| Compound | Symmetry | System | observed | Method | Remark | Result |
|---|---|---|---|---|---|---|
| InAlO3 | R32 | - | - | GW (G0W0@PBE) | - | calculated Eg (direct) 4.618 eV |
| Ni8In3Bi | P-6m2 | - | - | DFT (PBEsol) | doubtful: it includes the strain energy of another functional's geometry | heat of formation 0.0 eV per atom |
| HfNbN2 | Cm | - | - | PET-MAD-S 1.6 (machine-learned potential) | - | Hill-averaged shear modulus GH 128.8 GPa; Hill Young's modulus EH 325.8 GPa; νH 0.265; longitudinal wave velocity of the polycrystalline aggregate 6.043 km/s; transverse acoustic velocity vT in polycrystalline form 3.417 km/s; ΘD (elastic) 504.6 K |
| BaTiO3 | Amm2 | +4.5% uniaxial strain along [100], other dimensions held | unstrained BaTiO3 (tetragonal, P4mm): band gap 3.2 eV (approximate) | HSE06 hybrid DFT | - | calculated energy band gap 3.7 eV |